DFT results

- cubic ZnNiRhSc (F-43m), neutral Zn_Sc, simulation box of 32 atoms: LDA DOS within ~0.4 eV of EF 0.410 states/eV per atom
- trigonal Nb5Ta5C2N3 (P3m1), Ge_C (site 1 of 2), 16.7% Ge doping: SG4 DOS within ~0.4 eV of EF 0.389 states/eV per atom
- hexagonal WNbTiN3 (P-6): PBEsol DOS within ~0.4 eV of EF 0.089 states/eV per atom
- orthorhombic Zn5NiSc6 (Cmmm): r2SCAN DOS within ~0.4 eV of EF 0.678 states/eV per atom
- Rh (Fm-3m), V substituting for Rh, 12.5% V: PBEsol+SOC DOS within ~0.4 eV of EF 1.095 states/eV per atom
- tetragonal Ti5Se4 (I4/m), Sr_Ti (12-fold site), substituted fraction x = 1/15: SOGGA11 DOS within ~0.4 eV of EF 0.863 states/eV per atom
- antiperovskite PbYb3O, Sc_Yb, 8.33% Sc doping: optB86b-vdW DOS within ~0.4 eV of EF 0.304 states/eV per atom
- KCr4O8 (I4/m), Fe substituting for Cr, 12.5% Fe: OFR2 DOS within ~0.4 eV of EF 0.341 states/eV per atom, spin polarization near EF 71.01 %, net spin magnetic moment per cell 18 μ_B, highest spin magnetic moment among all atomic sites 2.335 μ_B
- tetragonal PtRh2Nb (P4/mmm), neutral Rh_Nb, simulation box of 32 atoms: mBEEF DOS within ~0.4 eV of EF 0.756 states/eV per atom
- triclinic ScY2La3Te6 (P-1), I_Te (next to 3 La, 1 Sc and 2 Y), substituted fraction x = 1/18: HSE06 DOS within ~0.4 eV of EF 0.529 states/eV per atom
- trigonal Ti3ZrHf2N6 (P3m1), Ta_Hf (site 2 of 2), substituted fraction x = 1/8: PBEsol (remark: doubtful: the average over energy may be far from the value at the Fermi level itself, and can even change the other way) DOS within ~0.4 eV of EF 0.321 states/eV per atom
- tetragonal CuZrHf4 (P4/mmm), Ti_Zr, substituted fraction x = 1/4: r2SCAN DOS within ~0.4 eV of EF 1.006 states/eV per atom
- tetragonal Al2CuIr2CrZr2 (P-4m2), Mn_Ir (site 2 of 2), substituted fraction x = 1/8: PBEsol DOS within ~0.4 eV of EF 0.499 states/eV per atom, spin polarization near EF -30.63 %, net spin magnetic moment per cell 7.971 μ_B, highest spin magnetic moment among all atomic sites 2.085 μ_B
- VCo3 (Pm-3m), Nb substituting for Co, 16.7% Nb: HSE12 DOS within ~0.4 eV of EF 0.386 states/eV per atom
- cubic ZnIr7 (Fm-3m): rev-vdW-DF2 (remark: doubtful) DOS within ~0.4 eV of EF 0.818 states/eV per atom
- cubic Al16Ir7Ti6 (Fm-3m), neutral O_i, simulation box of 29 atoms: HISS+SOC (remark: doubtful) DOS within ~0.4 eV of EF 0.313 states/eV per atom